Formula & Symmetry & Functional & Remark & Result \\
\hline
a-Al$_{0.5}$Si$_{0.5}$N$_{1.17}$ on top of GaN & - & dielectric-dependent PBE0 & a learned potential made the glass & theoretical band-gap energy of the gate insulator 4.26 eV \\
Fe2CoB2 & P4/mbm & r2SCAN & - & heat of formation -0.23 eV per atom \\
tetragonal BaTiO$_{3}$(110) covered by cubic KZnF$_{3}$(110), fit 2 & - & r²SCAN+rVV10 with HSE06 band edges & - & barrier height for holes going from KZnF$_{3}$ to BaTiO$_{3}$ -1.74 eV; barrier height for electrons going from BaTiO$_{3}$ to KZnF$_{3}$ 1.35 eV \\
NaSbO3/BiAlO3 on CaTiO3(001) & - & a dielectric-dependent hybrid + SOC & this method failed a lab check: barrier for electrons & barrier height for electrons going from NaSbO$_{3}$ to BiAlO$_{3}$ 0.624 eV \\